Calculated properties

Compound & System & Functional & Remark & Hf 4f7/2 relative binding energy (substrate line set to zero) [eV] \\
\hline
amorphous HfO2 with 6.7 OH per nm² & surface Hf atom (bonded to 6 O, and to Cl of the adsorbate; 1.3 Å below the adsorbate-free surface's top heavy atom) beside reacted SiH3Cl (split into SiH3 (on O) and Cl (on Hf)), coverage 0.84 per nm² & PBEsol ΔSCF on r2SCAN+rVV10 geometries & its lab check passed, but had no case like this; one small patch, and a learned potential made the glass; other products may be lower; less sure for a transition metal in a compound & 0.80 \\